DFT results

compound	space group	case	method	remark	result
a-InGaZnO4 cooled at a rate of 3 × 10¹² K/s	-	O atom (bonded to 3 In and 1 Zn at 2.03 to 2.20 Å), defect-free, quenched sample 2	LAK on r²SCAN geometries	such values missed their lab check; a learned potential made the glass	¹⁷O NMR quadrupolar coupling parameter C_Q -2.26 MHz
gaseous TiClI⁻	-	quartet, anion of: chloroiodotitanium	B2GP-PLYP-D3(BJ)//ωB97X-D3(BJ)	a ground state's spin is unsure	Eel(doublet) − Eel(quartet) 0.18 eV
HfF4 (bulk)	C2/c	etch reaction HfF4(s) + 3 HI(g) → HfFI3(g) + 3 HF(g)	RPBE//r²SCAN+rVV10	only r2SCAN+rVV10 has a lab check's verdict	total reaction energy per atom removed 1.58 eV
the reaction AlH(N(CH3)2)* → Al(N(CH3)2)* + H* on Al-terminated γ-TiAl(110)	-	-	harmonic transition-state theory on r²SCAN+rVV10//rev-vdW-DF2	the same calculation in rev-vdW-DF2 missed its lab check on barriers; no saddle, as the path falls straight to the products; the slab's lower magnetic state isn't used	base-10 logarithm of the forward reaction rate constant in s⁻¹ at 200 °C 8.8; base-10 logarithm of the forward reaction rate constant in s⁻¹ at 300 °C 9.3; base-10 logarithm of the forward reaction rate constant in s⁻¹ at 400 °C 9.7; 300 °C reverse rate constant per site at unit coverages, log10(k/s⁻¹) 8.9
the gas-phase dissociative ionization e⁻ + SnCl(OH) → SnCl + OH⁺ + 2 e⁻	-	-	B2GP-PLYP-D3(BJ)//ωB97X-D3(BJ)	not checked against measurements	thermochemical threshold Eth(0 K) 16.93 eV
aqueous cleavage of the Si-O bond of Si(OSi(OH)3)2(OH)-OSi(OH)3 (a cluster model of SiO2) by F⁻	-	3 further explicit waters, etchant at 1 mol/L, associative path	r²SCAN-D4/SMD//B3LYP-D4	this method missed its lab check	Δ‡G at 25 °C (greatest increase from the reactants or any preceding local minimum) 61.9 kJ mol⁻¹; log₁₀(k_TST/s⁻¹) per bond (25 °C, [etchant] = 1 M) 2.0
monoclinic ZrO2	P21/c	As on Zr's site, charge -1, atom: As with 3 O at 1.82 to 1.86 Å, part of the defect	r²SCAN	-	ground-state Bader charge of As 1.81 e
gaseous NCl3	-	-	PBE0-D3(BJ)	-	N-Cl bond length (central atom to ligand) 1.745 Å; IAO partial charge of the central N atom -0.28 e; Bader charge of the central N atom -0.26 e
single Mg atom adsorbed on clean MgO(100)	-	-	rev-vdW-DF2	the same calculation in r2SCAN+rVV10 missed its lab check on barriers	adatom migration barrier for hopping in the most favorable direction 0.166 eV
HNMe2 adsorbed on bare Si0.5Ge0.5(100), with buckled dimers (p(2×2))	-	coverage 0.82 per nm², intact	r²SCAN+rVV10	one random arrangement of the alloy	E_def,surf 0.24 eV; adsorbate deformation energy 0.06 eV; interaction energy (E_int) of the distorted fragments, adsorbate and surface -2.29 eV; change in nonlocal dispersion energy on adsorption -0.28 eV
two-atom system of uncharged F and Ar in free space	-	lowest electronic state found, positive if the Ar end is positive	scalar-relativistic r²SCAN	-	dipole moment at a separation of 1.4 Å 0.29 D; dipole moment at a separation of 1.5 Å 0.89 D; dipole moment at a separation of 1.6 Å 1.30 D; dipole moment at a separation of 1.8 Å 1.60 D; dipole moment at a separation of 2 Å 1.47 D; dipole moment at a separation of 2.2 Å 1.21 D
gaseous SnH2(CF3)⁺	-	singlet, cation of: dihydrido(trifluoromethyl)tin	ωB97X-D3(BJ)	-	zero-point vibrational energy (ZPVE) 0.728 eV; harmonic frequency of the softest vibrational mode 68 cm⁻¹; highest harmonic vibrational frequency 2081 cm⁻¹